First-principles data

compound  symmetry  system  method  remark  result  expt.
Bi2Ti4O11  P-1, #2  substitutional P impurity at the O site (P_O) (site 5 of 6), substitution level 1/22  mBEEF  -  computed energy gap between occupied and unoccupied states 0.485 eV  -
Co3Cu2  Cm, #8  substitutional Pt impurity at the Cu site (Pt_Cu) (next to 10 Co and 2 Cu), substitution level 1/12  HSE06 hybrid DFT  doubtful: the cells may be in different spin or electronic states, so their differences needn't come from the stated change  DOS near E_F (about ±0.4 eV) 0.285 states/eV per atom; spin polarisation of the electronic states near the Fermi level -27.15 %; net μ_spin per cell 35.74 μB; largest local spin magnetic moment μ_spin 2.189 μB  -
Ga4SeS3  Cm, #8  -  HSE06+D3(BJ)  -  E_f -0.80 eV atom⁻¹  -
Nb2WSi2  P4/mbm, #127  -  GGA-PBEsol  -  DOS near E_F (about ±0.4 eV) 0.585 states/eV per atom; Voigt–Reuss–Hill shear modulus 132.1 GPa; Hill-averaged Young's modulus 331.9 GPa; elastic stiffness constant C11 412.5 GPa; elastic stiffness constant C12 153.8 GPa; elastic stiffness constant C13 154.7 GPa  -
HfZrTi4N6  P3m1  neutral N vacancy (site 5 of 6), 48-atom cell, from the pure elements  MACE-MPA-0 (machine-learned potential)  -  formation enthalpy 2.62 eV  -
Ag12InAl3  P4/mmm, #123  neutral Ag vacancy (V_Ag) (site 1 of 5), 32-atom host supercell, chemical potentials taken from the elemental phases  r2SCAN+D4+SOC  doubtful: it includes the strain energy of another functional's geometry  formation enthalpy 0.65 eV  -
SnGe12Si  R3m, #160  neutral Sn-on-Ge antisite defect (Sn_Ge) (site 1 of 12), 42-atom host supercell, chemical potentials taken from the elemental phases  r2SCAN meta-GGA  -  formation enthalpy 0.58 eV  -
RuNiSi  P3m1, #156  substitutional Pt impurity at the Ru site (Pt_Ru) (next to 5 Ni, 3 Ru and 6 Si), 25% Pt substitution  HSE06 hybrid DFT  -  DOS near E_F (about ±0.4 eV) 0.336 states/eV per atom  -
CaPt2GaSn  P4/nmm, #129  (100) surface plane, 8.5 Å thick layer  HSE06 hybrid DFT  -  DOS near E_F (about ±0.2 eV) 0.444 states/eV per atom  -
Ti3W  Cmcm, #63  neutral W-on-Ti antisite defect (W_Ti) (14-fold site), calculated in a cell of 32 atoms  HSE06 hybrid DFT  -  DOS near E_F (about ±0.4 eV) 0.968 states/eV per atom  -
ScAl3As4S16  I-4, #82  -  r2SCAN meta-GGA  -  E_f -0.60 eV atom⁻¹  -
Ga4As3Sb  Cm  Se substituting for Sb (site 2 of 2), 1 in 6  r2SCAN meta-GGA  -  a-axis lattice constant 7.091 Å; b-axis length 4.093 Å; c-axis lattice parameter 26.82 Å; average distance from the impurity site to the 4 nearest atoms 2.565 Å; relative change in mean atomic volume -0.145 %  -
ScAlN2  Pmc21  Hg substituting for Al, 1 in 8  HSE06 hybrid DFT  -  computed widest band gap in the vicinity of the Fermi level 2.146 eV; computed energy gap between occupied and unoccupied states 0.141 eV; net μ_spin per cell 1 μB; largest local spin magnetic moment μ_spin 0.273 μB  -
filled skutterudite EuFe4Sb12  -  substitutional Mn impurity at the Fe site (Mn_Fe), substitution level 1/8  GGA-PBEsol  not the ground state; doubtful: the cells may be in different spin or electronic states, so their differences needn't come from the stated change  DOS near E_F (about ±0.4 eV) 0.923 states/eV per atom; spin polarisation of the electronic states near the Fermi level 31.33 %; net μ_spin per cell 15.01 μB  -
Ba2ZnO2Cl2  C2/m  neutral Ba vacancy, 28-atom cell  r2SCAN+rVV10  -  net μ_spin per cell 2 μB; largest local spin magnetic moment μ_spin 0.632 μB  -
In2Al5P3Sb4  R3m, #160  -  DFT-LDA  -  computed energy gap between occupied and unoccupied states 0.000 eV  -
PdCu3Ga3  P63/m, #176  (0001) surface plane, 4.2 Å thick layer  r2SCAN meta-GGA  -  workfunction 4.74 eV  -
W2SeTe3  Pm, #6  -  rVV10  without LO-TO splitting  highest-frequency Γ mode without LO–TO splitting 262 cm⁻¹  -
RhCoNiAl3  P4mm, #99  (110) surface plane, 8.2 Å thick layer  r2SCAN meta-GGA  doubtful: it includes the strain energy of another functional's geometry  E_surf 1.99 J/m²  -
In2Al3As4Sb  I-4m2  Te substituting for As (site 2 of 2), 1 in 12  DFT-LDA  doubtful: it includes the strain energy of another functional's geometry  substitution energy 0.90 eV  -
Sc2Au3Ag  -  (110) film, about 12 Å thick, with Cu for the outermost Ag  HSE06 hybrid DFT  -  computed bandgap 0.00 eV  -
TiVMo2N4  P-6m2, #187  substitutional F impurity at the N site (F_N) (next to 3 Mo and 3 V), substitution level 1/16  r2SCAN meta-GGA  -  substitution energy 0.03 eV  -
HfSiO4  I41/amd, #141  substitutional Br impurity at the O site (Br_O), substitution level 1/24  r2SCAN meta-GGA  -  computed widest band gap in the vicinity of the Fermi level 2.635 eV; computed energy gap between occupied and unoccupied states 1.788 eV  undoped HfSiO4 (amorphous): band gap 6.0 eV
CuWO4  P21/c, #14  (001) surface plane, 10.5 Å thick layer  r2SCAN meta-GGA  not the ground state  ionization potential 7.01 eV  -